Within r2SCAN+SOC, the (11-20) surface of La2AuZnSi2 in P-6m2 (6.4 Å film) is found to have a surface energy γ of 1.30 J/m².